DFT results

At the DD-PBE0 level, a Cr_Si center in CaIrO3-type magnesium metasilicate (doped with 8.33% chromium) shows a calculated largest energy gap near the Fermi level of 4.063 eV, a calculated gap between the highest occupied and lowest unoccupied levels of 4.063 eV, a total magnetization of the cell of 2 μ_B and a largest atomic spin magnetic moment of 1.807 μ_B. As measured, undoped MgSiO3 (enstatite, Pbca) has a band gap of 8.8 eV (300 K, normal-incidence specular reflectance).